Calculated properties

1. C (Fd-3m), vanadium diffusing interstitially, path: the lowest for long-range travel, charge +1: r2SCAN meta-GGA (remark: this method missed its lab check) migration barrier at a hydrostatic volume change of -1.5% 3.081 eV, migration barrier at a hydrostatic volume change of +1.5% 3.027 eV, migration barrier at -2% biaxial strain in the (001) plane in the most favourable orientation 2.982 eV, migration barrier at +2% biaxial strain in the (001) plane in the most favourable orientation 2.853 eV, migration barrier at -1% strain under uniaxial stress along [110] in the most favourable orientation 3.151 eV, migration barrier at +1% strain under uniaxial stress along [110] in the most favourable orientation 3.092 eV
2. bare (111)-oriented palladium surface, ordered monolayer of the phosphonic acid C10H6F17O3P (R-PO(OH)2 → RPO3H* + ½ H2, R = 1H,1H,2H,2H-perfluorodecyl), Γ = 2.54 molecules nm⁻², 1/cell: rev-vdW-DF2 (remark: not checked against measurements; r2SCAN+rVV10's magnetism here may be an artefact; without spin, though the layer may be magnetic) reaction energy per molecule (from the uncoated surface and the gas, negative if favourable) -1.50 eV, reaction energy per area (from the uncoated surface and the gas, negative if favourable) -3.8 eV/nm²
3. freestanding SnO₂ thin film with (001) surfaces and 3 cation layers derived from the orthorhombic α-PbO₂-type structure (Pbcn), indices in the a, b, c = 4.7, 5.7, 5.2 Å setting, adsorbate-free: r2SCAN+rVV10 (remark: not checked against measurements) effective coordination number in cation layer 1 (counted from the surface, mean of both faces) 4.8, effective coordination number in cation layer 2 (counted from the surface, mean of both faces) 5.9
4. a-InGaZnO₄ terminated by OH at an areal density of 6.9 nm⁻², band of the Hf-Cl stretch of Cl bonded to Hf (one mode per cell) at the reacting site after the step O-H* + O-HfCl3* → (O)2HfCl2* + HCl (earlier: HfCl4 binds at O-H and loses Cl as HCl), cell area 1.2 nm²: DFT (PBEsol) (remark: one small patch, and a learned potential made the glass; the product may have lower forms) mean length of the stretching bonds 2.369 Å
5. interstitial C near the interface of amorphous HfO2 on amorphous InGaZn4O7, 0.4 Å into the amorphous HfO2 from interface 2, bonded to 3 O at charge +4, bonded to 2 O + 1 Zn at charge +2: HSE06 hybrid DFT (remark: one site in one model) net spin moment (charge state +3) 1 μB, length of the C atom's shortest bond, to O (charge state +3) 1.307 Å, intrinsic atomic orbital (IAO) charge of the C atom (charge state +3) 0.46 e, largest Hirshfeld spin of one atom, on C (charge state +3) 0.50 μB
6. initially unpassivated HfN(100) with fluorine adsorbed to an areal density of 29.4 atoms/nm², removal of one surface atom as HfF(g), 0.81 nm² surface cell: RPBE//r2SCAN+rVV10 (remark: not checked against measurements; a rebuilt layer, which a real surface needn't reach; an upper bound; the slab may be too thin) removal energy (at the easiest site found, with any ligands taken from the surface) 10.75 eV
7. amorphous indium gallium zinc oxide with an atomic ratio of In:Ga:Zn = 3:2:1, O atom (bonded to 3 In and 1 Zn; 2.55 Å from the defect) at an O vacancy holding two H (charge 0; as two H on metals; the missing O was bonded to 2 In and 1 Ga; nearest metals Ga at 2.0 Å, In at 2.0 Å, In at 2.2 Å, Ga at 3.2 Å and Ga at 3.4 Å): LAK on r2SCAN geometries (remark: such values missed their lab check; a learned potential made the glass; the sign means little, as η is near 1) quadrupole coupling C_Q of ¹⁷O -1.31 MHz
8. second transition state for cleavage of the Si–Ge bond in the SiGe cluster model Si(GeH₃)(OH)₂-GeH₃ by HF₂⁻ in water, 6 further explicit waters, etchant at 1 mol/L, associative path; at this point: Si-Ge breaks: ωB97M-V/SMD//B3LYP-D4 Si-Ge Wiberg bond order (bond to the leaving group) 0.33, intrinsic atomic orbital charge on the central Si 1.49 e, intrinsic atomic orbital charge on the leaving Ge -0.27 e
9. Sn-for-Ni substitution at the (011) twin interface in MnP-type NiSi, solute on the Ni site 2.7 Å away from the interface plane, boundary area of 0.66 nm² per solute atom: r2SCAN meta-GGA (remark: not checked against measurements) segregation energy from a substitutional site in bulk NiSi (negative if bound) -0.22 eV
10. CH₄ on unpassivated Si(111) (2×2) with adatoms and rest atoms, molecularly adsorbed at 0.65 per nm²: rev-vdW-DF2//r2SCAN+rVV10 (remark: the same calculation in r2SCAN+rVV10 missed its lab check) adsorption energy (negative if bound) -0.19 eV
11. GaN (F-43m), stretched along [111], otherwise unconstrained: RPBE true tensile stress (at 13.8% tensile strain) 25.8 GPa, true tensile stress (at 15% tensile strain) 24.0 GPa
12. breakdown of CH₃CO already adsorbed on rhodium (100) into CH₃* and CO*: RPBE//rev-vdW-DF2 activation barrier from the adsorbed reactant 1.10 eV
13. amorphous gallium zinc oxide with an atomic Ga:Zn ratio of 1:2, O atom (bonded to 4 Zn; 3.28 Å from the defect) at an O vacancy holding one H (charge +1; as H on metal; the missing O was bonded to 1 Ga and 2 Zn; nearest metals Ga at 1.8 Å, Zn at 1.9 Å, Zn at 2.4 Å, Zn at 3.3 Å and Zn at 3.4 Å): HSE06 on r2SCAN geometries (remark: such values missed their lab check; a learned potential made the glass) quadrupole coupling C_Q of ¹⁷O 2.63 MHz
14. amorphous gallium zinc oxide with an atomic Ga:Zn ratio of 5:1, Ga atom (bonded to 5 O; 3.77 Å from the defect) at an O vacancy holding two H (charge 0; as two H on metals; the missing O was bonded to 3 Ga; nearest metals Ga at 1.8 Å, Ga at 2.1 Å, Ga at 2.2 Å, Ga at 3.1 Å and Zn at 3.4 Å): r2SCAN meta-GGA (remark: not checked against measurements; a learned potential made the glass; with the core hole its sign may differ) initial-state Ga 1s binding-energy shift (relative to its element's mean in the defect-free film) 0.37 eV, initial-state Ga 1s binding-energy shift (relative to the same atom without the defect) 0.04 eV
15. ordered Mg₀.₁₂₅Zn₀.₈₇₅Se (F-43m), Au(Mg) center, ordered compound, μi set to the pure elements: HSE06 hybrid DFT (remark: not checked against measurements) formation energy with Fermi level in mid gap 3.49 eV, most stable charge with Fermi level in mid gap -1 e, formation energy with Fermi level at valence band top (charge +1) 3.60 eV, formation energy with Fermi level at valence band top (charge 0) 3.79 eV, formation energy with Fermi level at valence band top (charge -1) 4.74 eV
16. monoclinic HfO₂ (P2₁/c), V(O)–V(O), O sites: CN = 4 to Hf, d_avg = 2.20 Å, and CN = 4 to Hf, d_avg = 2.20 Å, M = 1 μB (q = -1), 0 μB (q = -2): HSE06 hybrid DFT (remark: the spin is unsure; such values missed their lab check) relaxation energy (charge -1, from the geometry of charge -2) 0.63 eV, Huang Rhys factor (charge -1, from the geometry of charge -2) 16, effective phonon energy (charge -1, along the -1/-2 configuration coordinate) 27 meV, relaxation energy (charge -2, from the geometry of charge -1) 0.60 eV, Huang Rhys factor (charge -2, from the geometry of charge -1) 15, effective phonon energy (charge -2, along the -1/-2 configuration coordinate) 27 meV
17. aqueous deprotonation with ligand loss [Pb(C₂H₄NO₂)(H₂O)₃]⁺ → [Pb(C₂H₄NO₂)(OH)(H₂O)] + H₂O + H⁺, ligand, in any protonation state: glycinate: PBE0-D3(BJ)/SMD//B3LYP-D4 with 12 explicit outer waters (remark: the same calculation in ωB97M-V/SMD missed its lab check; the method's mean absolute error on like measurements is 2.2 log units) pKa at 25 °C 4.0
18. attack of two HF on the Si–N bond of Si(OSiH₃)₂(NH₂)–NHSiH₃ (SiON cluster model) in water, explicit solvation by 3 extra waters, 1 molar etchant in preassociated form, associative channel: ωB97M-V/SMD//B3LYP-D4 (remark: this method missed its lab check) Gibbs energy of the product complex relative to the separated reactants (25 °C) -58.3 kJ/mol
19. amorphous indium gallium zinc oxide with an atomic ratio of In:Ga:Zn = 2:3:1, O atom (bonded to 1 In and 3 Ga; 3.41 Å from the defect) at an O vacancy (charge +2; the missing O was bonded to 1 In and 2 Ga; nearest metals Ga at 1.9 Å, Ga at 2.3 Å, In at 2.5 Å, In at 3.0 Å and Ga at 3.2 Å): r2SCAN meta-GGA (remark: not checked against measurements; a learned potential made the glass; without the cell's charged background, about 0.2 eV higher per unit of positive charge; with the core hole its sign may differ) initial-state O 1s binding-energy shift (relative to its element's mean in the defect-free film) 0.95 eV, initial-state O 1s binding-energy shift (relative to the same atom without the defect) 0.40 eV
20. h-BN (P6₃/mmc), B(N)–O(N), at the measured lattice, charge 0, spin 1/2, about C1 symmetry, nucleus: N with 3 B at 1.44 to 1.45 Å, 3.27 Å from the atom with the most spin, the lower in isotropic coupling's size of 2 such: HSE06 hybrid DFT isotropic ¹⁴N hyperfine coupling a 3.10 MHz, axial ¹⁴N hyperfine coupling b (A∥ = a + 2b) 0.78 MHz, quadrupole coupling eQVzz/h of ¹⁴N -0.12 MHz, field-gradient asymmetry η 0.10, net spin on the atom (in its Voronoi cell) 0.016 electrons, net s spin on the atom (in its PAW sphere) 0.001 electrons
21. ZrO₂ in the tetragonal P42/nmc phase with 12.5% lanthanum and 6.25% tungsten substitution on the cation sublattice, relaxed lattice parameters and positions (zero stress), one Zr₂₆La₄W₂O₆₄ SQS, no configurational averaging: r2SCAN meta-GGA (remark: not checked against measurements; the tetragonal cell is distorted, and is tetragonal only on average) shortest edge of the pseudocubic cell 5.162 Å, middle edge of the pseudocubic cell 5.181 Å, longest edge of the pseudocubic cell 5.358 Å
22. amorphous In-Ga-Zn oxide (In:Ga:Zn = 1:3:2), In atom (bonded to 5 O at 2.08 to 2.22 Å), defect-free, quenched sample 6: r2SCAN meta-GGA (remark: such values missed their lab check, which had only other elements; a learned potential made the glass) quadrupole coupling C_Q of ¹¹⁵In -192 MHz, field-gradient asymmetry η 0.50
23. the reaction H2* → 2 H* on Al/Ni-terminated NiAl(110) precovered with 4.3 N(CH3)2 per nm², 0.94 nm² cell: harmonic transition-state theory on r2SCAN+rVV10//rev-vdW-DF2 (remark: the same calculation in rev-vdW-DF2 missed its lab check on clean surfaces' barriers; the barrier may be far too high, as the path may not begin at the reactant's lowest pose) log10 of the forward rate constant in s⁻¹ (200 °C) 10.0, log10 of the forward rate constant in s⁻¹ (300 °C) 10.0, log10 of the forward rate constant in s⁻¹ (400 °C) 10.0, log10 of the backward rate constant in s⁻¹ (300 °C, per site at unit coverages) 3.9
24. OH-terminated anatase TiO₂(001) (4.7 terminal OH nm⁻²), N atom (in C9H24N3Ti; bonded to 2 C and Ti; one of 3 alike) of the adsorbed product of the step O-H* + Ti(NEtMe)4 → O-Ti(NEtMe)3* + HNEtMe, surface coverage 0.78 nm⁻²: HSE06 ΔSCF on r2SCAN+rVV10 geometries (remark: its lab check passed, but had no case like this; the real surface's full reconstruction is left out; the product may have lower forms) core-level N 1s binding energy (from the vacuum level of the adsorbate-free surface, calibrated to one measured line) 402.87 eV
25. LiF (Fm-3m), mode I cleavage on (210), d = 0.89 Å between the separated layers, Li and F exposed on each surface, reconstructed over a 3.99 × 8.92 Å lateral cell: r2SCAN meta-GGA (remark: not checked against measurements) relaxed work of separation (both faces together, for the lowest structure found in r2SCAN) 1.264 J/m²
26. amorphous In-Ga-Zn oxide (In:Ga:Zn = 1:1:2), Zn atom (neighbours O at 1.88, 1.93 and 2.10 Å; H at 1.80 Å; nearest metal In at 2.75 Å; 1.8 Å from the defect) at an O vacancy holding one H (charge 0; as H on metal; the missing O was bonded to 3 In and 1 Zn; nearest metals Zn at 1.9 Å, In at 2.0 Å, In at 2.3 Å, In at 2.6 Å and Zn at 3.7 Å): LAK on r2SCAN geometries (remark: not checked against measurements; a learned potential made the glass; it may ionize in a larger cell; the isotropic part lacks core polarization; this form is never the stable one in HSE06) isotropic ⁶⁷Zn hyperfine coupling 38.2 MHz, principal ⁶⁷Zn hyperfine value (smallest in size) 33.3 MHz, principal ⁶⁷Zn hyperfine value (middle in size) 37.1 MHz, principal ⁶⁷Zn hyperfine value (largest in size) 44.1 MHz
27. GaSb (F-43m) with B replacing 3.12% of the Ga atoms (5.5×10²⁰ cm⁻³), ordered doping with neutral centers, lattice parameters constrained to undoped r2SCAN+rVV10 values, excluding spin-orbit coupling: r2SCAN meta-GGA (remark: not checked against measurements) dopant scattering potential for electrons (rms matrix element times cell volume, between states 0.89 Å⁻¹ apart and 0.14 eV from the band edge) 100 eV Å³
28. 2H-WSe₂, P(Se) center, 2H polytype, at the measured lattice, charge 0, C3v symmetry, local vibrational mode: the highest of 2, 2-fold degenerate: DFT (PBEsol) harmonic wavenumber 355 cm-1
29. H-terminated Ge(111) (one H per surface Ge atom), etch step (*Ge)3Ge• + BCl3(g) → (*Ge)3GeCl + BCl2(g) (the dangling bond taking Cl from BCl3), 1.25 nm² surface cell: r2SCAN+rVV10 (remark: this method missed its lab check on barriers; a lower path may exist; a state is metallic, and so sensitive to the k-mesh; no saddle was found; semilocal DFT tends to lower or remove radicals' barriers) activation barrier (from the adsorbed state) 1.84 eV, overall barrier (largest rise from any state to a later one, desorption included) 1.84 eV
30. reaction SiH₂Cl₂* → SiHCl₂* + H* on Si-terminated MnP-type RhSi(011) (axes b < a < c) precovered with 8.8 Cl per nm², surface cell area 1.58 nm²: rev-vdW-DF2 (remark: this method missed its lab check on clean surfaces' barriers; it binds differently on the clean surface) energy of the transition state less that on the clean surface, both relative to the gas 0.96 eV
31. gas-phase dissociative electron attachment e⁻ + ScCl2(OSiMe3) → ScCl2⁻ + OSiMe3: PBE0-D3(BJ)//ωB97X-D3(BJ) (remark: not checked against measurements) thermochemical threshold energy at 0 K 4.26 eV
32. gaseous GaCl2(OMe), name: dichloro(methoxo)gallium: binary-encounter-Bethe (BEB) theory on G0W0 levels//ωB97X-D3(BJ) (remark: this method missed its lab check) peak total electron-impact ionization cross section 13.7 Å²